DFT results

compound; space group; system; functional; density of states within about 0.4 eV of the Fermi level [states/eV per atom]
Mo3VSe4Te4; Cm; +1% uniaxial strain along [100], other dimensions held; vdW-DF-C09; 0.463